Task: estimate the LAK on r²SCAN geometries result for a Zn atom (bonded to 4 O at 1.92 to 1.99 Å) in amorphous InGaZnO_x (In/Ga/Zn molar ratio 2/1/3) (defect-free, quenched sample 6) (remark: such values missed their lab check; a learned potential made the glass).
Answer: ⁶⁷Zn NQCC (C_Q) 11.9 MHz